LiFeP2O7 [P2_1], uniaxial strain ∥ [001]: -2%
functional: SevenNet-l3i5 (machine-learned potential)
remark: not the ground state
energy relative to the unstrained cell: 1.417 meV/atom
uniaxial stress, positive in tension: -1.813 GPa

MoCo [R-3m], biaxially strained by +1.5% in the (0001) plane, cell otherwise fixed
functional: EAM (force field)
energy relative to the unstrained cell: 5.263 meV/atom
mean in-plane stress, positive in tension: 3.841 GPa

Zr6TiN7 [R-3m], biaxially strained by +1.5% in the (0001) plane, cell otherwise fixed
functional: LDA
remark: doubtful
energy relative to the unstrained cell: 9.686 meV/atom

BN [Fmm2], biaxially strained by -1.5% in the (010) plane
functional: LDA
energy relative to the unstrained cell: 14.19 meV/atom
mean in-plane stress, positive in tension: -17.77 GPa

ordered Mg0.75Zn0.25O [C2/m], biaxially strained by +1% in the (001) plane
functional: PBE
energy relative to the unstrained cell: 1.636 meV/atom
mean in-plane stress, positive in tension: 2.882 GPa

ZrSnSe4, sheet, +0.5% uniaxial strain along a shortest lattice vector
functional: PET-OMAD-S (machine-learned potential)
energy relative to the unstrained cell: 0.177 meV/atom
uniaxial stress, positive in tension: 0.269 N/m

FeCoNi [Amm2], biaxially strained by +1.5% in the (001) plane
functional: MACE-MPA-0 (machine-learned potential)
energy relative to the unstrained cell: 4.824 meV/atom
mean in-plane stress, positive in tension: 4.366 GPa

Mg3H4O5 [P-3m1], uniaxial strain ∥ [1-100]: +1.6%
functional: MACE-MPA-0+D3(BJ) (machine-learned potential)
energy relative to the unstrained cell: 1.189 meV/atom
uniaxial stress, positive in tension: 2.825 GPa

ScBi2FeO6 [R3], biaxially strained by +1% in the (0001) plane
functional: SevenNet-l3i5 (machine-learned potential)
energy relative to the unstrained cell: 2.168 meV/atom
mean in-plane stress, positive in tension: 2.561 GPa

1T-TiS2 [P-3m1], +2% biaxial strain in the (0001) plane, other dimensions held
functional: LDA
energy relative to the unstrained cell: 8.407 meV/atom
mean in-plane stress, positive in tension: 3.696 GPa

Ge3Si [C2/m], -1% biaxial strain in the (001) plane
functional: GFN1-xTB (tight binding)
energy relative to the unstrained cell: 1.868 meV/atom
mean in-plane stress, positive in tension: -1.292 GPa

SiC [Imm2], biaxially strained by -3% in the (001) plane
functional: PET-OMat-S (machine-learned potential)
energy relative to the unstrained cell: 24.80 meV/atom
mean in-plane stress, positive in tension: -12.21 GPa